Simulation summary

[DD-RSH-CAM] orthorhombic Sb2S3, Bi substituting for S (Bi_S), Wyckoff position 4c, coordinated by 3 Sb at an average distance of 2.75 Å (remark: a charge may not be stable; a further charge may be stable; this method missed its lab check): most positive stable charge = 7 e
[B2GP-PLYP-D3(BJ)//ωB97X-D3(BJ)] gas-phase dissociative ionization e⁻ + Cu(nacnac)(CNMe) → Cu(nacnac) + CNMe⁺ + 2 e⁻, CNMe: methyl isocyanide, nacnac: N,N'-dimethyl-2,4-pentanediiminato (remark: not checked against measurements): reaction threshold energy from thermochemistry at 0 K = 12.89 eV